First-principles data

When a (001) slab of vanadium tetraphosphide in #15 (8.1 Å thick) is calculated with PBEsol+DMFT, the largest screened d-shell local moment in the paramagnetic phase is 1.174 Bohr magnetons, the largest instantaneous d-shell magnetic moment is 2.161 Bohr magnetons and the ratio of the quasiparticle effective mass to the band mass is 2.459.

When a (0001) slab of Pt$_{3}$V in #194 (8.9 Å thick) is calculated with PBEsol, the work function Φ is 5.39 eV.

We ran SCAN on a (11$\bar{2}$0) slab of ordered ZnS$_{0.5}$Te$_{0.5}$ in #160 (8.1 Å thick) and found that its CBM depth below vacuum is 3.47 eV.

We ran PET-OMat-S (machine-learned potential) on aluminum on the gallium site (Al$_{Ga}$) (next to 8 Ga and 4 Hf) in ordered Hf$_{0.5}$Zr$_{0.5}$Ga$_{3}$ in #123 (site fraction 1/24) and found that its ΔE$_{sub}$ is -0.03 eV.